{"formula": "Nb4GaSb2", "sg": "I4/mcm", "case": "(101) surface, 6.7 Å film", "xc": "PET-OMat-S (machine-learned potential)", "surface energy σ [J m-2]": 1.5}
{"formula": "Ta2MnFe", "sg": "Fm-3m", "xc": "PET-OMat-S (machine-learned potential)", "volume per atom [Å3/atom]": 14}
{"formula": "Al4Ru5Nb", "sg": "#123", "case": "(110)-oriented surface, film 8.6 angstroms in thickness", "xc": "r2SCAN", "calculated band gap [eV]": 0.0}
{"formula": "Al2LaSi2", "sg": "#164", "case": "neutral vacant Si site, 45 atoms per supercell", "xc": "HSE12+SOC", "density of electronic states g(E) within roughly 0.4 eV on either side of the Fermi level [states/eV per atom]": 0.305}
{"formula": "In3AuSr3Ge2", "sg": "#189", "case": "(10-10)-oriented surface, film 6.5 angstroms in thickness", "xc": "PBEsol", "surface energy σ [J m-2]": 0.9}
{"formula": "Nb4V3C2N5", "sg": "Imm2", "case": "Ta substituting for Nb (site 3 of 4), 25% Ta", "xc": "PBEsol", "density of electronic states g(E) within roughly 0.4 eV on either side of the Fermi level [states/eV per atom]": 0.589, "spin polarisation near the Fermi level [%]": 8.15, "net spin magnetization integrated over the cell [μB]": 0.777, "largest local magnetic moment (spin contribution) [μB]": 0.686}
{"formula": "epsilon-ditungsten carbide", "case": "(11-20)-oriented surface, film 5.2 angstroms in thickness", "xc": "r2SCAN", "average distance from each atom to its closest neighbor [Å]": 2.056, "slab thickness between the outermost nuclei [Å]": 3.809, "shortest interatomic distance [Å]": 2.040}
{"formula": "NiMn3", "sg": "#194", "case": "(10-10)-oriented surface, film 12.8 angstroms in thickness", "xc": "PBEsol", "calculated band gap [eV]": 0.0}
{"formula": "AgPdSrAs2", "sg": "#129", "case": "(100)-oriented surface, film 8.8 angstroms in thickness", "xc": "r2SCAN", "average distance from each atom to its closest neighbor [Å]": 2.666, "slab thickness between the outermost nuclei [Å]": 7.027, "shortest interatomic distance [Å]": 2.430}
{"formula": "Pt6IrFe", "sg": "#139", "case": "(100)-oriented surface, film 9.6 angstroms in thickness", "xc": "HSE06", "density of electronic states g(E) within roughly 0.2 eV on either side of the Fermi level [states/eV per atom]": 0.495, "spin polarisation near the Fermi level [%]": -5.39, "largest local magnetic moment (spin contribution) [μB]": 3.799}
{"formula": "ZrSSe", "sg": "#31", "case": "two-dimensional (2D) nanosheet, 2 monolayers", "xc": "HSE06+D3", "electron affinity (EA) [eV]": 5.0}
{"formula": "Sn4S6SeTe", "sg": "#8", "case": "Ga substitutional on Sn (next to 5 S and 1 Te), site fraction 1/8", "xc": "MACE-MPA-0 (machine-learned potential)", "substitution energy [eV]": 0.0}
{"formula": "Cu3RhMg4", "sg": "#123", "case": "Au substitutional on Rh, site fraction 1/4", "xc": "HSE12", "density of electronic states g(E) within roughly 0.4 eV on either side of the Fermi level [states/eV per atom]": 0.290}
{"formula": "GaCu2RhSc4", "sg": "#166", "case": "(10-10)-oriented surface, film 6.6 angstroms in thickness", "xc": "BLYP", "work function φ [eV]": 2.6}
{"formula": "Al3PAs2", "sg": "#6", "case": "neutral vacant As site (site 3 of 4), 48 atoms per supercell", "xc": "r2SCAN", "net spin magnetization integrated over the cell [μB]": 1, "largest local magnetic moment (spin contribution) [μB]": 0.149}
{"formula": "AlGa5P4As2", "sg": "#8", "case": "(010)-oriented surface, film 17.5 angstroms in thickness", "xc": "optB88-vdW", "electron affinity (EA) [eV]": 4.2}
{"formula": "Sn2GaIn6", "sg": "#12", "case": "(100)-oriented surface, film 18.6 angstroms in thickness", "xc": "PBEsol", "surface energy σ [J m-2]": 0.5}
{"formula": "RbO2F2", "sg": "#12", "case": "(100)-oriented surface, film 13.3 angstroms in thickness", "xc": "HSEsol", "density of electronic states g(E) within roughly 0.2 eV on either side of the Fermi level [states/eV per atom]": 0.167}
{"formula": "LaCo2SiP", "sg": "I4mm", "case": "(100) surface, 5.9 Å film", "xc": "r2SCAN", "net spin moment [μ_B/atom]": 0.0}
{"formula": "MoW3S2Se6", "sg": "#187", "xc": "r2SCAN+D3(BJ)", "lattice parameter a [Å]": 3.263, "c-axis length [Å]": 25.81}
{"formula": "Sr2AuGe3", "sg": "Fmmm", "case": "neutral Sr vacancy (next to 4 Au and 8 Ge), 24-atom cell, from the pure elements", "xc": "PET-OMat-S (machine-learned potential)", "formation energy [eV]": 2.5}
{"formula": "AgPdF4", "sg": "#14", "case": "neutral native Pd interstitial, vs. pure elements, 24 atoms/cell", "xc": "PET-OMat-S (machine-learned potential)", "formation energy [eV]": 1.7}
{"formula": "Ba2PdO3", "sg": "Immm", "case": "(001) surface, 6.6 Å film", "xc": "r2SCAN", "electron affinity (EA) [eV]": 2.0}
{"formula": "Cu2HgSiTe4", "sg": "Pmn21", "xc": "PET-MAD-S 1.6+D3(BJ) (machine-learned potential)", "volume per atom [Å3/atom]": 28}
{"formula": "La2ScTe2S2", "sg": "I4/mmm", "xc": "r2SCAN+D3(BJ)-ATM", "ΔEf [eV/atom]": -2.1}
{"formula": "LaFeCN", "sg": "P4/nmm", "case": "(100) surface, 9.0 Å film", "xc": "r2SCAN", "surface energy σ [J m-2]": 1.8}
{"formula": "TlSbO4", "sg": "#65", "case": "(010)-oriented surface, film 10.8 angstroms in thickness", "xc": "GW (G0W0@r2SCAN)", "calculated Eg^dir [eV]": 1.972}
{"formula": "Sc2Sb2Se3Te3", "sg": "#8", "case": "two-dimensional (2D) nanosheet, 1 ML", "xc": "rev-vdW-DF2", "calculated band gap [eV]": 0.8}
{"formula": "CdAlAg10", "sg": "#12", "xc": "r2SCAN-L", "calculated band gap [eV]": 0.0}
{"formula": "NiRb2Br4Cl2", "sg": "#139", "case": "(101)-oriented surface, film 5.8 angstroms in thickness", "xc": "r2SCAN+rVV10", "electron affinity (EA) [eV]": 5.7}
{"formula": "V2UO6", "sg": "#162", "case": "Ga substitutional on vanadium, site fraction 1/6", "xc": "HSE06", "net spin magnetization integrated over the cell [μB]": 10, "largest local magnetic moment (spin contribution) [μB]": 1.344}
{"formula": "SnSi3C2Ge2", "sg": "#42", "case": "neutral Ge on the Si site (site 2 of 2), vs. pure elements, 32 atoms/cell", "xc": "HSE06", "remark": "doubtful: it includes the strain energy of another functional's geometry", "formation energy [eV]": 0.0}